DFT results

| compound | space group | case | observed | method | calculated VBM–CBM gap [eV] |
|---|---|---|---|---|---|
| Al3GaS2Se4 | Cm | - | - | vdW-DF3-opt2 | 1.95 |
| B19 TiPd | Pmma, #51 | under biaxial strain of +2.4% in the (100) plane | - | LDA | 0.00 |
| Al5P4Sb | R3m | - | - | LDA | 0.00 |
| rhombohedral aluminum carbide | R-3m, #166 | uniaxial strain ∥ [1-100]: -0.5% | unstrained Al4C3 (R-3m): band gap = 3.0 eV (approximate value) | DSH | 2.27 |